monoclinic ordered Mg0.5Zn0.5Br2 (space group #12)
functional: PBE+D3(BJ)
formation enthalpy: -1.4 eV/atom

HfTiS2Se2 (space group Cm)
functional: PET-OMat-S (machine-learned potential)
remark: doubtful: it includes the strain energy of another functional's geometry
formation enthalpy: -1.3 eV/atom

monoclinic Ru-Pt-Rh-Ni compound RuPtRh2Ni2 (space group #12)
functional: DFT-PBEsol
formation enthalpy: 0.1 eV/atom

monoclinic MoReS4 (molybdenum rhenium sulfide) (space group #9)
functional: DFT (LDA)
remark: doubtful: it includes the strain energy of another functional's geometry
formation enthalpy: -0.9 eV/atom

monoclinic VReSi4 (vanadium rhenium silicide) (space group #12)
functional: DFT (r2SCAN)
remark: doubtful: it includes the strain energy of another functional's geometry
formation enthalpy: -0.4 eV/atom

orthorhombic Hf-W compound HfW (space group #65)
functional: MACE-MPA-0 (machine-learned potential)
formation enthalpy: 0.1 eV/atom

orthorhombic SnGe2Si21 (space group #35)
functional: PET-MAD-S 1.6 (machine-learned potential)
formation enthalpy: 0.1 eV/atom

AlB3N4 (space group P-6m2)
functional: SCAN
remark: doubtful: it includes the strain energy of another functional's geometry
formation enthalpy: -0.8 eV/atom

galena (lead sulphide)
functional: vdW-DF-C09
remark: doubtful: it includes the strain energy of another functional's geometry
formation enthalpy: -0.7 eV/atom
measured: formation enthalpy = -24 kcal/mol (galena, 298 K)

monoclinic CdMgCl2Br2 (space group #8), free-standing 2D crystal, 1L nanosheet
functional: PET-OMAD-S+D3(BJ) (machine-learned potential)
formation enthalpy: -1.4 eV/atom

orthorhombic InAlGa2Sb4 (indium aluminum gallium antimonide) (space group #25)
functional: MACE-MPA-0 (machine-learned potential)
formation enthalpy: -0.1 eV/atom

tetragonal FeRu3Zn2Ge2 (iron ruthenium zinc germanide) (space group #107)
functional: DFT-PBEsol
remark: doubtful: it includes the strain energy of another functional's geometry
formation enthalpy: -0.1 eV/atom